Simulation summary

We ran SevenNet-l3i5+D3(BJ) (machine-learned potential) on In substituting for Zn (site 5 of 6) in Zn6Cd2S5Te3 [P3m1] (1 in 18) and found that its ΔE_sub is 0.50 eV. When Nb substituting for W (site 5 of 5) in W5MoN6 [P3m1] (1 in 20) is calculated with DFT (r2SCAN), the ΔE_sub is -1.13 eV. When Ir substituting for Pt (site 2 of 4) in Sn2Pt9Sb [P4/mmm] (1 in 18) is calculated with PET-OMat-S (machine-learned potential), the ΔE_sub is 0.56 eV. We ran DFT (r2SCAN) on As substituting for S in Al2SSe2 [I4_1md] (1 in 6) and found that its ΔE_sub is 2.38 eV.